DFT results

monoclinic HfO2 [P21/c], F on O's site next to Sc on Hf's site, charge -1, spin 1/2, on the O site with 3 Hf at a mean 2.08 Å, about C1 symmetry, nucleus: Sc with 6 O at 2.05 to 2.31 Å and 1 F at 2.19 Å, part of the defect, 4.21 Å from the atom with the most spin / r²SCAN on HSE06 geometries (remark: transition-metal guests' couplings missed their lab check) / scandium-45 isotropic hyperfine constant: -0.26 MHz / anisotropic hyperfine constant b of ⁴⁵Sc (A∥ = a + 2b): -0.13 MHz
beta-Si$_3$N$_4$ [No. 176], substitutional Sc on the Si site, charge 0, spin 1/2, about Cs symmetry, nucleus: Sc with 4 N at 1.97 to 2.06 Å, part of the defect, 2.06 Å from the atom with the most spin / DD-PBE0 on HSE06 geometries (remark: transition-metal guests' couplings missed their lab check) / scandium-45 isotropic hyperfine constant: -19.0 MHz / anisotropic hyperfine constant b of ⁴⁵Sc (A∥ = a + 2b): 2.64 MHz
ordered Hf$_{0.5}$Zr$_{0.5}$O$_2$ [No. 7], Sc-F pair (Sc$_\text{Hf}$–F$_\text{O}$), polar orthorhombic phase, Hf and Zr in alternate (001) planes, charge -1, spin 1/2, on the O site with 2 Hf and 1 Zr at a mean 2.11 Å, about C1 symmetry, nucleus: Sc with 6 O at 2.11 to 2.34 Å and 1 F at 2.13 Å, part of the defect, 3.97 Å from the atom with the most spin / PBEsol on HSE06 geometries (remark: transition-metal guests' couplings missed their lab check) / scandium-45 isotropic hyperfine constant: 0.37 MHz / anisotropic hyperfine constant b of ⁴⁵Sc (A∥ = a + 2b): 0.29 MHz
monoclinic ZrO$_2$ [No. 14], Sc-Nb pair (Sc$_\text{Zr}$–Nb$_\text{Zr}$), charge -1, spin 1/2, about C1 symmetry, nucleus: Sc with 7 O at 2.07 to 2.32 Å, part of the defect, 3.87 Å from the atom with the most spin / r²SCAN on HSE06 geometries (remark: transition-metal guests' couplings missed their lab check) / scandium-45 isotropic hyperfine constant: 4.32 MHz / anisotropic hyperfine constant b of ⁴⁵Sc (A∥ = a + 2b): 0.77 MHz
hexagonal GaN, Sc-Mn pair (Sc$_\text{Ga}$–Mn$_\text{Ga}$), charge +2, spin 1, about Cs symmetry, nucleus: Sc with 4 N at 2.04 to 2.14 Å, part of the defect, 3.18 Å from the atom with the most spin / DD-PBE0 on HSE06 geometries (remark: transition-metal guests' couplings missed their lab check) / scandium-45 isotropic hyperfine constant: 8.93 MHz / anisotropic hyperfine constant b of ⁴⁵Sc (A∥ = a + 2b): 0.87 MHz
4H-SiC, Sc-Be pair (Sc$_\text{Si}$–Be$_\text{Si}$), 4H polytype, charge -2, spin 1/2, on the hexagonal site of Si and the quasi-cubic site of Si, about Cs symmetry, nucleus: Sc with 5 C at 2.10 to 2.79 Å, part of the defect, 2.11 Å from the atom with the most spin / PBEsol on HSE06 geometries (remark: transition-metal guests' couplings missed their lab check) / scandium-45 isotropic hyperfine constant: 36.8 MHz / anisotropic hyperfine constant b of ⁴⁵Sc (A∥ = a + 2b): 28.6 MHz